{"formula": "corundum-type Ga₂O₃(0001) surface", "case": "9.0-Å-thick slab", "xc": "MACE-MPA-0 (machine-learned potential)", "γ_surf [J/m²]": 0.98}
{"formula": "C₂HfSi(11-20) surface", "sg": "R3m, #160", "case": "8.3-Å-thick slab", "xc": "PET-MAD-S 1.6 (machine-learned potential)", "γ_surf [J/m²]": 1.63}
{"formula": "marcasite-type OsP₂(010) surface", "case": "14.7-Å-thick slab", "xc": "DFT (LDA)", "remark": "doubtful: it includes the strain energy of another functional's geometry", "γ_surf [J/m²]": 2.29}
{"formula": "orthorhombic NiSiTi(010) surface", "case": "5.4-Å-thick slab", "xc": "DFT-r2SCAN", "remark": "doubtful: it includes the strain energy of another functional's geometry", "γ_surf [J/m²]": 2.71}
{"formula": "CoSiV(110) surface", "sg": "F-43m, #216", "case": "11.5-Å-thick slab", "xc": "DFT-PBEsol", "remark": "doubtful: it includes the strain energy of another functional's geometry", "γ_surf [J/m²]": 2.96}
{"formula": "Ge3STe2", "sg": "Cm", "case": "(010) surface, 4.0 Å film", "xc": "SevenNet-l3i5 (machine-learned potential)", "γ_surf [J/m²]": 0.17}
{"formula": "rock-salt OZn(110) surface", "case": "6.0-Å-thick slab", "xc": "DFT-PBEsol", "γ_surf [J/m²]": 1.57}
{"formula": "orthorhombic ZnGeN2", "sg": "Pna21", "case": "(100) surface, 11.0 Å film", "xc": "PET-OMAD-S (machine-learned potential)", "γ_surf [J/m²]": 1.69}
{"formula": "wurtzite InSb(11-20) surface", "sg": "P6₃mc, #186", "case": "9.2-Å-thick slab", "xc": "PET-OMAD-S (machine-learned potential)", "γ_surf [J/m²]": 0.38}
{"formula": "rock-salt CdTe(110) surface", "case": "12.9-Å-thick slab", "xc": "DFT-PBE", "γ_surf [J/m²]": 0.28}
{"formula": "CNNb₄(010) surface", "sg": "P2₁/m, #11", "case": "9.3-Å-thick slab", "xc": "DFT-r2SCAN", "γ_surf [J/m²]": 2.99}
{"formula": "CoGe₃Pd₂Ti₃(110) surface", "sg": "Amm2, #38", "case": "7.1-Å-thick slab", "xc": "DFT-PBE", "γ_surf [J/m²]": 1.82}
{"formula": "wurtzite TeZn(11-20) surface", "case": "6.4-Å-thick slab", "xc": "DFT (LDA)", "remark": "doubtful: it includes the strain energy of another functional's geometry", "γ_surf [J/m²]": 0.47, "experimental value": "TeZn (F-43m): surface energy 0.56 J/m² ((110) face, fracture energy, fracture experiments)"}
{"formula": "Pt(111) surface", "sg": "Fm-3m, #225", "case": "6.9-Å-thick slab", "xc": "DFT-PBE", "γ_surf [J/m²]": 1.56, "experimental value": "Pt (Fm-3m): mean surface energy 2.28 J/m² (polycrystal)"}
{"formula": "CoCuSn₂(11-20) surface", "sg": "P-3m1, #164", "case": "6.0-Å-thick slab", "xc": "DFT (LDA)", "remark": "doubtful: it includes the strain energy of another functional's geometry", "γ_surf [J/m²]": 1.57}
{"formula": "C₂SiW(11-20) surface", "sg": "R3m, #160", "case": "7.7-Å-thick slab", "xc": "PET-OMat-S (machine-learned potential)", "γ_surf [J/m²]": 1.93}
{"formula": "Ti3Cr2N5", "sg": "C2/m", "case": "(100) surface, 4.2 Å film", "xc": "PET-OMat-S (machine-learned potential)", "γ_surf [J/m²]": 2.11}
{"formula": "K₄P₂Zn(11-20) surface", "sg": "R-3m, #166", "case": "14.1-Å-thick slab", "xc": "DFT-PBE", "γ_surf [J/m²]": 0.30}
{"formula": "MnP(001) surface", "sg": "Pnma, #62", "case": "8.7-Å-thick slab", "xc": "DFT-PBE", "remark": "doubtful: it includes the strain energy of another functional's geometry", "γ_surf [J/m²]": 2.24}
{"formula": "CdHgZnTe3", "sg": "Imm2", "case": "(100) surface, 4.5 Å film", "xc": "DFT-PBEsol", "γ_surf [J/m²]": 0.21}
{"formula": "C₂NbSi(10-10) surface", "sg": "P6₃mc, #186", "case": "11.0-Å-thick slab", "xc": "DFT-r2SCAN", "γ_surf [J/m²]": 1.51}
{"formula": "NaCl-type BrCs(001) surface", "case": "10.8-Å-thick slab", "xc": "DFT (LDA)", "γ_surf [J/m²]": 0.15}
{"formula": "CSi₃(11-20) surface", "sg": "P3m1, #156", "case": "3.4-Å-thick slab", "xc": "PET-OMat-S (machine-learned potential)", "γ_surf [J/m²]": 0.61}
{"formula": "t-HfO₂(100) surface", "case": "19.5-Å-thick slab", "xc": "DFT-r2SCAN", "γ_surf [J/m²]": 1.43}
{"formula": "HT-CoLiO₂(11-20) surface", "case": "5.6-Å-thick slab", "xc": "LAK", "remark": "doubtful: it includes the strain energy of another functional's geometry", "γ_surf [J/m²]": 2.54}
{"formula": "AlB2-type B₂Zr(11-20) surface", "sg": "P6/mmm, #191", "case": "7.9-Å-thick slab", "xc": "DFT (LDA)", "remark": "doubtful: it includes the strain energy of another functional's geometry", "γ_surf [J/m²]": 3.94}
{"formula": "AsLaMn(100) surface", "sg": "P4/nmm, #129", "case": "6.0-Å-thick slab", "xc": "r²SCAN+rVV10", "remark": "doubtful: it includes the strain energy of another functional's geometry", "γ_surf [J/m²]": 1.17}
{"formula": "HfZrC2", "sg": "P4/nmm", "case": "(100) surface, 4.9 Å film", "xc": "PET-OMAD-S (machine-learned potential)", "γ_surf [J/m²]": 3.71}
{"formula": "cinnabar HgTe(10-10) surface", "sg": "P3₁21, #152", "case": "14.9-Å-thick slab", "xc": "SevenNet-l3i5 (machine-learned potential)", "γ_surf [J/m²]": 0.09}
{"formula": "AgAuBi₂Sr₂(11-20) surface", "sg": "P-6m2, #187", "case": "4.9-Å-thick slab", "xc": "PBE+D4", "remark": "doubtful: it includes the strain energy of another functional's geometry", "γ_surf [J/m²]": 0.68}
{"formula": "GePdPtSi(010) surface", "sg": "P2₁/m, #11", "case": "3.6-Å-thick slab", "xc": "DFT-PBEsol", "γ_surf [J/m²]": 1.24}
{"formula": "SnSiO4", "sg": "Pmn21", "case": "(100) surface, 4.5 Å film", "xc": "MACE-MPA-0 (machine-learned potential)", "γ_surf [J/m²]": 1.27}